Simulation summary

CHCHNH adsorbed on NiAl(110) exposing both Al and Ni atoms by r2SCAN+rVV10//rev-vdW-DF2 (remark: the same calculation in rev-vdW-DF2 missed its lab check) -> energy of formation from CH4(g), NH3(g) and H2(g) 2.54 eV
the Cu adatom on fcc Cu(331), ideal cut by r2SCAN meta-GGA (remark: not checked against measurements) -> formation energy E_f, bulk reference 0.34 eV
CH3CHCH adsorbed on Co(0001) by r2SCAN+rVV10//rev-vdW-DF2 (remark: the same calculation in rev-vdW-DF2 missed its lab check) -> formation energy (reference species: CH4(g), H2(g)) 2.56 eV
Ta(CH3)Cl2 adsorbed on Si-terminated TaSi2(10-12) by RPBE//rev-vdW-DF2 (remark: the same calculation in rev-vdW-DF2 missed its lab check; the surface itself rearranges) -> ΔE_form (ref. Ta(s), CH4(g), HCl(g), H2(g)) -1.49 eV
Ru(cyclo[CCHCHCHCH])Cp adsorbed on Ru(0001) by r2SCAN+rVV10//rev-vdW-DF2 (remark: the same calculation in rev-vdW-DF2 missed its lab check) -> formation energy with Ru(s), CH4(g) and H2(g) as reference states 10.06 eV
Ti(CH3CH(CH3)O)2(NH) adsorbed on N/Ti-terminated TiN(100) by r2SCAN+rVV10//rev-vdW-DF2 (remark: the same calculation in rev-vdW-DF2 missed its lab check) -> E_form (ref. Ti(s), CH4(g), H2O(g), NH3(g), H2(g)) -0.34 eV
CH3NCH adsorbed on Si-terminated C49-TiSi2(021) (axes a < c < b) by r2SCAN+rVV10//rev-vdW-DF2 (remark: the same calculation in rev-vdW-DF2 missed its lab check) -> energy of formation from CH4(g), NH3(g) and H2(g) 1.99 eV
Rh(CH2CHCH2) adsorbed on Rh(111) already carrying 11.9 O adatoms per square nanometre, lateral cell area: 1.01 nm² by RPBE//rev-vdW-DF2 (remark: the same calculation in rev-vdW-DF2 missed its lab check on clean surfaces; the layer rearranges into a higher form than its reference, and a lower one may exist) -> formation energy with Rh(s), CH4(g) and H2(g) as reference states 4.21 eV, adsorption energy difference from the bare surface (positive if weaker) 0.47 eV
interstitial H atom near the interface of Al2O3 with Al0.25Ga0.75N(0001), 4.6 Å into the Al0.25Ga0.75N from interface 1, the Ga face, (0001), of Al0.25Ga0.75N against Al2O3, bonded to 1 N at charge +1, bonded to 1 Al + 2 Ga at charge -1, Fermi level at the VBM of Al0.25Ga0.75N, against H2 molecules by r2SCAN meta-GGA (remark: one site in one model; the H stays a proton, with its electrons on the stack's own atoms; not checked against measurements) -> formation energy, charge state 0 2.80 eV
BH adsorbed on Mo(110) by optB88-vdW//rev-vdW-DF2 (remark: the same calculation in rev-vdW-DF2 missed its lab check) -> formation energy (reference species: BH3(g), H2(g)) -1.51 eV
Al(CH3CH(CH2)CH3)(CH2CHCH2) adsorbate on IrAl(110) with mixed Al/Ir termination by r2SCAN+rVV10//rev-vdW-DF2 (remark: the same calculation in rev-vdW-DF2 missed its lab check) -> formation energy with Al(s), CH4(g) and H2(g) as reference states 3.27 eV
CH2CNCH surface species on a RuAl(100) slab with aluminum termination by optB88-vdW//rev-vdW-DF2 (remark: the same calculation in rev-vdW-DF2 missed its lab check) -> energy of formation from CH4(g), NH3(g) and H2(g) 4.02 eV